With GGA-PBEsol, we obtain for orthorhombic InGaAlP3 (Imm2) (remark: without LO-TO splitting) a highest Γ-point phonon frequency of 426 cm-1.
With EAM (force field), we obtain for tetragonal Fe9Pt2Pd (P4/mmm) (remark: without LO-TO splitting) a highest Γ-point phonon frequency of 262 cm-1.